[r2SCAN+rVV10] orthorhombic VOF in No. 31: formation energy from the elements = -3.01 eV atom⁻¹